First-principles data

When Zn2BiS [R-3m] is calculated with r²SCAN (remark: without LO-TO splitting), the ω_max(Γ) is 175 cm-1.